Computed values

Ru4Rh2NiAl7 (#12), at 9 gigapascals by r²SCAN → unit-cell parameter a 12.40 angstrom, unit-cell edge length b 4.136 angstrom, length of lattice vector c 8.770 angstrom, density ρ 8.136 g cm⁻³, mean distance to the closest neighbouring atom 2.506 angstrom, minimum first-shell coordination distance d_min of Ru 2.496 angstrom